Simulation summary

HSE06 hybrid DFT run on Co2 Ga2 Ge1 in P-3m1, No. 164 finished: formation energy = -0.03 eV/atom
LDA+U run on Au1 Cu1 Ga2 O4 in P-6m2, No. 187 (remark: doubtful: the gap is so narrow that the bands may be inverted) finished: hole mass (harmonic mean over directions) = 0.380 m_e
DFT (PBEsol) run on Ba1 H6 Os1 Sr1 in F-43m, No. 216 finished: formation energy = -0.60 eV/atom
r2SCAN meta-GGA run on Al1 C2 Sc6 Sn1 in Fm-3m, No. 225 finished: volume = 18.4 Å³/atom
vdW-DF run on NbWSe2Te2 in P3m1 finished: volume = 27.1 Å³/atom
DFT-LDA run on K2 Sn1 Sr1 Te4 in I-42m, No. 121, uniaxial strain ∥ [100]: +1.5%, transverse dimensions constant finished: energy relative to the unstrained cell = 0.812 meV/atom, uniaxial stress, positive in tension = 0.530 GPa
DFT (PBEsol) run on Mo1 Ni2 Ru1 in I4/mmm, No. 139 finished: resistivity at 300 K = 36.1 μΩ cm
HSE06 hybrid DFT run on ordered Cd0.75Zn0.25Te in Amm2, No. 38, -1.5% axial strain in the [100] direction finished: calculated smallest direct gap = 1.501 eV, energy relative to the unstrained cell = 1.092 meV/atom, uniaxial stress, positive in tension = -0.692 GPa
DFT (PBEsol) run on ordered BaS0.25Se0.75 in Pmmm, No. 47 finished: elastic Debye temperature = 222.0 K
r2SCAN meta-GGA run on In2Ga2AlSb5 in Imm2 finished: lattice constant a = 4.459 Å, lattice constant b = 22.30 Å, lattice constant c = 6.310 Å, density = 5.319 g/cm³, mean distance to the nearest neighbour = 2.695 Å
rVV10 run on AgZnCl3 in Cmc21 finished: formation energy = -1.01 eV/atom
DFT (PBEsol) run on Al1 Cd1 Sb1 Se1 in R3m, No. 160, -1.2% equibiaxial strain in (0001) finished: energy relative to the unstrained cell = 2.833 meV/atom, mean in-plane stress, positive in tension = -1.245 GPa
PET-OMAD-S (machine-learned potential) run on InAl2Sb3 in I-4m2 finished: shear modulus (Hill average) = 24.99 GPa, Young's modulus (Hill average) = 63.67 GPa, elastic constant C11 = 86.80 GPa, elastic constant C12 = 19.04 GPa, elastic constant C13 = 35.60 GPa, elastic constant C33 = 68.13 GPa
r2SCAN meta-GGA run on ordered Cd0.5Hg0.5S0.25Se0.75 in Pm, No. 6 finished: highest zone-centre vibration of the computed cell = 262.3 cm⁻¹, energy of mixing from Cd4SSe3 and Hg4SSe3 in the Pm structure = 4.701 meV/atom
GFN1-xTB (tight binding) run on ordered Ga0.5Al0.5P0.25Sb0.25As0.5 in Fmm2, No. 42 finished: shear modulus (Hill average) = 25.70 GPa, Young's modulus (Hill average) = 67.96 GPa, highest zone-centre vibration of the computed cell = 389.3 cm⁻¹, Poisson's ratio (Hill average) = 0.322, Vickers hardness (empirical estimate) = 3.881 GPa, longitudinal speed of sound in a polycrystal = 4.722 km/s
vdW-DF-cx run on Au2 B2 Ba1 in I4/mmm, No. 139, at the lattice parameters of BaRh2B2 finished: density of states within about 0.2 eV of the Fermi level = 0.401 states/eV per atom